crystal  space group  method  result
tetragonal AgBiCr4O14  I4  GW (G0W0 from r2SCAN)  computed smallest valence-to-conduction band separation at the same k-point 3.38 eV; quasi-particle pole strength at the valence band top 0.68; Z(CBM) 0.71; computed Eg^SOC 3.21 eV; computed Eg^dir (with SOC) 3.21 eV
trigonal W3Te4Se2  P3m1  r2SCAN+rVV10 shifted to the HSE06 gap  computed absorption onset relative to the band gap 0.77 eV; direct absorption edge (α = 10 μm⁻¹) 1.80 eV; α_dir(589 nm) 23 per μm; photovoltaic efficiency limit of a 0.5 μm film from direct optical transitions 11.3 %